CsAc(SO4)2 [P21/m]
functional: r2SCAN
CBM effective mass: 0.51 m_0

LiTlCdSe3 [Cm]
functional: r2SCAN+rVV10
CBM effective mass: 0.16 m_0

Na4U3RuN8 [R-3m]
functional: r2SCAN
CBM effective mass: 2.40 m_0

Li2CeN2 [P-3m1]
functional: r2SCAN
CBM effective mass: 11.00 m_0

C7H5N5 [P21/m]
functional: r2SCAN+rVV10
CBM effective mass: 6.80 m_0

C20H22O6 [C2]
functional: r2SCAN+rVV10
CBM effective mass: 1.90 m_0

Tl2CdGeSe4 [I-42m]
functional: r2SCAN+rVV10
CBM effective mass: 0.56 m_0

Na3Y3IrO8 [R-3m]
functional: r2SCAN
CBM effective mass: 9.70 m_0